crystal, space group, case, method, remark, result
"GaN with dual cation substitution by Ca (12.5%) and Hf (12.5%) in the layered-hexagonal (h-BN-type) phase, layers held planar", -, "cell and ions relaxed to zero stress, single Ga36Ca6Hf6N48 SQS cell", r2SCAN, not checked against measurements, a lattice parameter 3.447 angstrom; cell length c 4.714 angstrom
interstitial Sn in amorphous BN with sp²-hybridized bonding, -, "εF = Eg/2, referenced to the VBM", r²SCAN+rVV10 on r²SCAN geometries, not checked against measurements; the glass is a bond-switching model; no lower charge was tried; the guest binds to a flaw of the glass in some cells; an electronic state is unsure, lowest-energy charge state 0.00 e
the gas-phase dissociation SiH(SiH3)2⁻ → SiH3SiH + SiH3⁻, -, -, ωB97M-V//ωB97X-D3(BJ), not checked against measurements, dissociation energy at 0 K 3.25 eV
amorphous In-Ga-Zn oxide (In:Ga:Zn = 3:1:2), -, "O atom (bonded to 2 In and 1 Ga at 1.87 to 2.36 Å), defect-free, quenched sample 3", r2SCAN, "such values missed their lab check; a learned potential made the glass; the sign means little, as η is near 1", ¹⁷O QCC (C_Q) 1.93 MHz; electric field gradient asymmetry parameter 0.90
the reaction CH3CHCH* → CH3CCH* + H* on Mo(110), -, -, harmonic transition-state theory on r²SCAN+rVV10//rev-vdW-DF2, "the same calculation in rev-vdW-DF2 missed its lab check on barriers; no saddle, as the path falls straight to the products", log10 of the reverse reaction rate per site in s⁻¹ at unit coverages and 300 °C 1.2
reaction Ni(EtCp)* → Ni* + (EtCp)* on Ni(111), -, -, harmonic transition-state theory on optB88-vdW//rev-vdW-DF2, the same calculation in rev-vdW-DF2 missed its lab check on barriers; the saddle has no imaginary mode on a rigid slab; DFT didn't follow the whole path, log10 k_fwd (s⁻¹) at 200 °C 5.4; log10 k_fwd (s⁻¹) at 300 °C 6.6; log10 k_fwd (s⁻¹) at 400 °C 7.4; log10 of the reverse reaction rate per site in s⁻¹ at unit coverages and 300 °C 9.6
wurtzite AlN, P63mc, "H(N) defect, charge state 0, optimized geometry with off-center H, similar to an interstitial-vacancy complex", HSE06, -, hydrogen–aluminum separation (2 closest Al atoms neighbouring H or its initial position) 1.64 angstrom; k_stretch(H–Al) for the 2 nearest Al neighbouring H or its starting site 6.5 eV/Å²; d(H–Al) for the 3rd closest Al neighboring H or its starting site 2.12 angstrom; radial force constant for the 3rd shortest H–Al contact (counting Al atoms neighbouring H or its unrelaxed site) -1.2 eV/Å²; hydrogen–nitrogen separation (2 closest N atoms neighbouring H or its initial position) 2.30 angstrom; k_stretch(H–N) for the 2 nearest N neighbouring H or its starting site 3.4 eV/Å²
"SiMe4 adsorbed on TiN(111), with a full layer of NH in the places of the next N", -, "adsorbed without dissociation, 1.08/nm²", r²SCAN+rVV10, an idealized termination, net atoms-in-molecules (Bader) charge on the adsorbate 0.00 e; work function shift upon adsorption 0.08 eV
wurtzite Ga0.75Sc0.25N alloyed with La at 12.5% of the cation sites, -, "cell and ions relaxed to zero stress, single Ga30Sc12La6N48 SQS cell", LDA, not checked against measurements, a lattice parameter 3.350 angstrom; cell length c 5.208 angstrom
bare Ru(0001) surface, -, "reaction Ru(chd)(CO)3 → Ru(chd)(CO)2* + CO* (Ru(chd)(CO)3 = tricarbonyl(1,3-cyclohexadiene)ruthenium) at a full inhibitor layer of aniline (bound by aniline → C6H6N* + ½ H2; 1.9 per nm²), 1.57 nm² supercell, gas pressure 10 Pa", transition-state theory on optB88-vdW//r²SCAN+rVV10, "not checked against measurements; from a constrained structure, not a true saddle; with estimated vibrations", "base-10 logarithm of the per-site net rate in s⁻¹ at 150 °C, assuming no competing reactions 4.2; base-10 logarithm of the per-site net rate in s⁻¹ at 250 °C, assuming no competing reactions 4.2; base-10 logarithm of the per-site net rate in s⁻¹ at 350 °C, assuming no competing reactions 4.1"
a-Al2O3 (7.2 OH/nm²), -, "reaction O-H* + MoO2Cl2 → O-MoO2Cl* + HCl at a full inhibitor layer of (dimethylamino)trimethylsilane (bound by SiMe3(NMe2) + H* → SiC3H9* + C2H7N; 2.7 per nm²), 1.11 nm² supercell, gas pressure 10 Pa", transition-state theory on optB88-vdW//r²SCAN+rVV10, not checked against measurements; one patch of a glass that a learned potential made; the slab has a lower form; with estimated vibrations, "base-10 logarithm of the per-site net rate in s⁻¹ at 250 °C, assuming no competing reactions -1.0; base-10 logarithm of the per-site net rate in s⁻¹ at 400 °C, assuming no competing reactions -1.0; base-10 logarithm of the per-site net rate in s⁻¹ at 550 °C, assuming no competing reactions -0.9"
rupture of the Si–O bond of the HSQ model compound SiH2(OSiH3)–OSiH3 by the F⁻ anion in aqueous media, -, "3 added explicit waters, c(etchant) = 1 mol/L, along the associative path", ωB97M-V/SMD//B3LYP-D4, "this method missed its lab check; no saddle was found, so a constrained structure stands in for it", "ΔG_TS1 relative to the sum of the isolated reactants (Si–F bond making, T = 25 °C) 117.9 kJ mol⁻¹; relative free energy of TS2 at 25 °C (Si-O cleavage, separated reactants taken as zero) 68.5 kJ mol⁻¹"
gas-phase dissociation SiCl2(NMe2)⁺ → SiCl2⁺ + NMe2, -, -, ωB97M-V//ωB97X-D3(BJ), not checked against measurements, dissociation energy at 0 K 5.18 eV
an isolated pair of neutral Sn and Pb atoms, -, lowest electronic state found, scalar-relativistic r²SCAN, -, energy gap between the two lowest electronic configurations found at 0.4 Å 0.54 eV; energy gap between the two lowest electronic configurations found at 0.45 Å 0.04 eV; energy gap between the two lowest electronic configurations found at 0.5 Å 0.50 eV; energy gap between the two lowest electronic configurations found at 0.7 Å 0.48 eV; energy gap between the two lowest electronic configurations found at 0.8 Å 0.18 eV; energy gap between the two lowest electronic configurations found at 0.9 Å 0.69 eV
pyrite-type PdSb2, -, cell and coordinates from the r²SCAN meta-GGA, r²SCAN+SOC + Boltzmann transport with a constant mean free path, not checked against measurements, "orbital MR (B ⊥ I, Bλ = 100 T nm, three-axis average) 3.6 %; orbital MR (B ⊥ I, Bλ = 1000 T nm, three-axis average) 120 %; longitudinal orbital magnetoresistance Δρ/ρ at Bℓ = 100 T nm, averaged over three axes 0.65 %; longitudinal orbital magnetoresistance Δρ/ρ at Bℓ = 1000 T nm, averaged over three axes 7.7 %"
the 180° domain wall on (11-20) in wurtzite Al0.417Ga0.583N, -, "the armchair inversion boundary, one random arrangement of 240 sites", r²SCAN+rVV10, not checked against measurements, wall energy 360 mJ/m²; average Peierls-type barrier for one-step motion of a flat domain wall 333 mJ/m²
the gas-phase dissociative electron attachment e⁻ + VBr → V + Br⁻, -, -, PBE0-D3(BJ)//ωB97X-D3(BJ), not checked against measurements; a ground state's spin is unsure, thermochemical onset at 0 K 0.83 eV
a-InGaZnO4 (cooling rate 3 K/ps), -, "O atom (bonded to 1 Ga and 2 Zn; to 1 In, 1 Ga and 2 Zn without the defect; 3.56 Å from the defect) at an O vacancy holding one H (charge -1; as H on metal; the missing O was bonded to 2 In, 1 Ga and 1 Zn; nearest metals Zn at 1.7 Å, Ga at 1.7 Å, In at 2.0 Å, In at 2.3 Å and Zn at 3.2 Å)", r2SCAN, "not checked against measurements; a learned potential made the glass; it may ionize in a larger cell; metals trap two of the electrons, and in HSE06 such forms are almost never as stable as charge +1; without the cell's charged background, about 0.2 eV higher per unit of positive charge; with the core hole its sign may differ", "O 1s BE shift (initial state only) vs. mean O BE of the defect-free film -0.17 eV; O 1s BE shift (initial state only, same atom, defective minus pristine) -0.16 eV"
alpha-quartz SiO2, P3221, "C(i) defect, charge 0, C1 symmetry, local vibrational mode: the highest of 2, mainly a stretch of O-C", PBEsol at r²SCAN's lattice, "its lab check passed, but had no case like this", vibrational frequency in the harmonic approximation 1640 cm⁻¹
O2 interstitial in amorphous Ga-Zn oxide with a cation ratio of Ga:Zn = 1:5, -, "adjacent to a void, where the charge 0 state is a triplet O2 molecule with one O bound to Zn (2.46 Å) and one bound to no metal", r2SCAN, "a learned potential made the glass; not checked against measurements, and a related check on crystals missed; one site in one model; includes a lasting rearrangement of the glass", transition level ε(2-/0) measured down from the CBM 0.40 eV; transition level ε(-/0) measured down from the CBM 0.63 eV; transition level ε(2-/-) measured down from the CBM 0.18 eV
"IrO2/o-Hf0.5Zr0.5O2/IrO2 stack in short circuit ((001)-oriented Pca2_1 film, O-terminated (100) electrodes)", -, "4 cation planes thick, ordered alloy, rutile IrO2 strained to fit the film, abrupt single-domain model, polarization counted from cubic fluorite, polarity named as it started", r²SCAN+rVV10, "not checked against measurements; rough, as the film has no bulk-like middle; the film distorted out of its phase", "zero-field out-of-plane polarisation of the structure at the film centre, referenced to the cubic fluorite phase 3.7 μC/cm2; mid-film ε⊥ (vs. bulk clamped to the film's in-plane lattice) 1.3 %"
La3Ge3Cl2, C2/m, "r2SCAN-relaxed structure, b < c < a", r²SCAN + Boltzmann transport with a constant mean free path, "this method missed its lab check; without dispersion, so weakly bound layers or chains may lie too far apart; the mean Hall coefficient's sign depends on the scattering that is assumed; so anisotropic that a polycrystal's value can lie far from the mean", "orientation-averaged normal Hall coefficient at 295 K (low field, negative for n-type conduction) 5.40 ×10⁻¹⁰ m³/C"
hydroxylated (-111) face of monoclinic-phase HfO2 bearing 2.3 terminal and 2.3 bridging OH groups per square nanometer, -, "surface Hf atom (bonded to 7 O; 1.9 Å below the adsorbate-free surface's top heavy atom) beside reacted ClF3 (split into ClF2 (on Hf) and F (on Hf)), θ = 0.76 nm⁻²", r²SCAN ΔSCF on r²SCAN+rVV10 geometries, "its lab check passed, but had no case like this; its calibration, in a metal, may not carry over; other products may be lower; less sure for a transition metal in a compound", "Hf 4f7/2 core-level binding energy (CLBE, from the surface's pre-adsorption vacuum level, aligned to one measured peak) 21.48 eV"
gaseous RuF2(OH), -, name: difluoro(hydroxo)ruthenium, r²SCAN-D4//ωB97X-D3(BJ), "not checked against measurements; a ground state's spin is unsure; not a one-electron transition, so may not be a spectrum's first strong band", VDE of the anion 2.86 eV